Q: What does MACE-MPA-0 (machine-learned potential) give for Ta6GeSe11 (P3) (well-separated dopants) (remark: doubtful: it includes the strain energy of another functional's geometry)?
A: The pair association energy (negative favors association) is -1.210 eV.

Task: estimate the r2SCAN+D3(BJ) result for Ta6S11Br (P3) (well-separated dopants) (remark: doubtful: the cells may differ in a second way, such as a distortion that only some of them made, so their differences needn't come from the stated change).
Answer: pair association energy (negative favors association) -0.297 eV